Computed values

Si vacancy near the interface of SiO2 on 4H-SiC(11-20), 0.7 Å into the 4H-SiC from interface 2, at a site bonded to 3 C + 1 O / HSE (remark: one site in one model; the defect moves or rebonds away from this site; this method missed its lab check) / isotropic C-13 hyperfine coupling of the atom with the most spin at charge state +1 223.2 MHz